Calculated properties

* Ag2 Ca1 Se4 Te1 in Imma: DFT (r2SCAN) volume 24 Å³ per atom
* As1 Fe2 O4 Zn1 in C2/c: r²SCAN+U volume 11 Å³ per atom
* Be2(AsO4)(OH)·2H2O in P21/c: r²SCAN+rVV10 volume 10 Å³ per atom
* Bi1 Sn2 Te3 in Immm: r²SCAN+rVV10 volume 32 Å³ per atom